Computed values

The band of the N-H stretch of hydrogen-bonded NH bonded to three Al (one mode per cell) at the reacting site after the step O-H* + HfCl4 → O-HfCl3* + HCl on AlN(10-10) with OH and H coadsorbed one per site on all first-layer Al and N atoms respectively (0.9 nm² cell) was studied in r²SCAN+rVV10 (remark: not checked against measurements; the product may have lower forms), where its infrared intensity (per cell, field normal to the surface) equals 28 km/mol.
Within LAK on r²SCAN geometries, an O atom (neighbours In at 2.14 Å (which has 4 O), In at 2.21 Å (3 O), In at 2.23 Å (5 O), In at 2.28 Å (6 O); 3.11 Å from the defect) at an O vacancy with one H 2.2 Å away (charge 0; as H on metal; the missing O was bonded to 2 In and 1 Ga; the metals nearest to the vacant site are In at 1.7 Å, Ga at 1.9 Å, In at 2.9 Å, Zn at 3.2 Å and In at 3.4 Å) in amorphous phase of In-Ga-Zn-O with 3:1:1 cation stoichiometry (remark: a learned potential made the glass; it may ionize in a larger cell; this form is never the stable one in HSE06) is found to have a net s spin on the atom (in its PAW sphere) of 0.004 electrons and a net p spin on the atom (in its PAW sphere) of 0.024 electrons.
A Hf atom (bonded to 5 O at 1.93 to 2.12 Å; 2.5 Å from the defect's centre; 2.0 Å into the amorphous HfO2 from the interface) at an O vacancy (charge +2; 2.1 Å into the amorphous HfO2 from the interface) in a stack of HfO$_{2}$ (amorphous) on WS$_{2}$ (monolayer) was studied in HSE06 ΔSCF on HSE06+D3(BJ) geometries (remark: atoms' shifts narrowly missed their lab check; one small model of the interface; includes a wider rearrangement of the stack; the frozen core made Hf's shifts 21% too large in test molecules), where its core-level Hf 4f binding-energy shift (relative to the same atom without the defect) equals 0.47 eV.
the Si-O bond-cleavage reaction of Si(C(CH$_{3}$)$_{3}$)(OH)$_{2}$-OSiH$_{3}$ with HF in aqueous medium (cluster model of low-k film or silane monolayer) (3 further explicit waters, etchant at 1 mol/L, associative path) was studied in ωB97M-V/SMD//B3LYP-D4 (remark: this method missed its lab check), where its electronic energy of the product complex relative to the separated reactants equals -49.3 kJ/mol.
A gallium substitutional on phosphorus (Ga$_{P}$) in InP (charge -1, spin 1/2, about C1 symmetry, nucleus: In with 1 Ga at 2.55 Å and 3 P at 2.57 to 2.62 Å, 2.55 Å from the atom with the most spin) was studied in DD-PBE0 on HSE06 geometries (remark: the isotropic part lacks core polarization), where its isotropic ¹¹⁵In hyperfine coupling a equals 206 MHz and its axial ¹¹⁵In hyperfine coupling b (A∥ = a + 2b) equals 23.1 MHz.
Within r²SCAN, O diffusion along the coincidence interface of Ru(0001) with β-Si3N4(0001) (matched at 25:3 surface cells, rotated by 30°, Si3N4 strained by 2.6% and 2.6%) (remark: this method missed its lab check; an idealized interface) is found to have a segregation energy from its most stable site in bulk Ru (negative if bound) of -3.45 eV.
W diffusion along the coincidence interface of Ru(0001) with Ti-terminated TiN(111) (matched at 16:13 surface cells, rotated by 13.9°, TiN strained by 0.3% and 0.3%) was studied in r²SCAN (remark: this method missed its lab check; an idealized interface), where its migration barrier of the pair of substitutional W and a vacancy on Ru sites (along [2-1-10]) equals 2.67 eV and its migration barrier of the pair of substitutional W and a vacancy on Ru sites (along [01-10]) equals 2.67 eV.
Within TASK on r²SCAN geometries, ZnSe (F-43m) with a substitutional arsenic concentration of 1.4×10²¹ cm⁻³ (6.25% of the selenium sublattice) (periodic array of neutral dopants, at the undoped r2SCAN lattice, no spin-orbit coupling) (remark: not checked against measurements; the mass is rough, as the band is strongly mixed) is found to have a band velocity relative to the undoped band's (corrected for the array's band folding, at the Fermi surface) of 1.02.